Computed values

compound & system & theory & remark & result \\
\hline
the 180° domain wall on (100) in tetragonal BaTiO3 & at -2% biaxial strain across the polar axis & HSE06 on r2SCAN+rVV10 geometries & not checked against measurements; may not be converged with the cell's length & ΔE‡ for a one-step displacement of the whole domain wall, per wall area 130.6 mJ/m² \\
180° (100) domain wall of tetragonal PbTiO3 & held at its room-temperature lattice & HSE06 on r2SCAN+rVV10 geometries & not checked against measurements; may not be converged with the cell's length & ΔE‡ for a one-step displacement of the whole domain wall, per wall area 117.4 mJ/m² \\
the 180° domain wall on (31-40) in wurtzite BN & an IDB* with a kink every 3½ cells, whose step moves those kinks, at +4% biaxial strain across the polar axis & DFT-PBEsol & not checked against measurements; the path didn't fully converge & ΔE‡ for a one-step displacement of the whole domain wall, per wall area 424.2 mJ/m² \\
180° ferroelectric domain wall parallel to (100) in the polar orthorhombic (Pca2_1) phase of Hf0.5Zr0.5O2 & with the tetragonal pattern kept and the polar layers shifted by half a cell, cations ordered in planes that alternate along c, at -2% biaxial strain across the polar axis & LDA on r2SCAN+rVV10 geometries & not checked against measurements; no true barrier, as the top lies below an end in this method & Eb for whole-wall migration by one step, oxygen staying within its cation tetrahedron -2.3 mJ/m² \\
180° (100) domain wall of tetragonal KNbO3 & both lattice directions normal to the polar axis strained by -2% & LDA on r2SCAN+rVV10 geometries & not checked against measurements; the path didn't fully converge; may not be converged with the cell's length & ΔE‡ for a one-step displacement of the whole domain wall, per wall area 162.5 mJ/m² \\
(11-20)-oriented 180° domain wall in GaP with the wurtzite structure & armchair polarity-inversion boundary at +3% biaxial strain across the c axis & DFT-PBEsol & not checked against measurements & ΔE‡ for a one-step displacement of the whole domain wall, per wall area 245.3 mJ/m²; polarization change across the domain wall 179.5 μC/cm2 \\
(10-10)-oriented 180° domain wall in ZnO with the wurtzite structure & IDB* polarity boundary, zigzag orientation & DFT-PBEsol & not checked against measurements; the path didn't fully converge; the true top may be higher & ΔE‡ for a one-step displacement of the whole domain wall, per wall area 230.3 mJ/m² \\
180° ferroelectric domain wall parallel to (110) in the polar orthorhombic (Pca2_1) phase of HfO2 & with the tetragonal pattern reversed and the polar layers in register & LDA on r2SCAN+rVV10 geometries & not checked against measurements; the true top may be higher & barrier for the whole wall to move one step with oxygen crossing the cation plane 51.3 mJ/m² \\